Within vdW-DF, the (11$\bar{2}$0) ordered CdS$_{0.8}$Se$_{0.2}$ surface [R$\bar{3}$m, rhombohedral] (film thickness 5.8 Å) is found to have a work function Φ of 4.9 eV.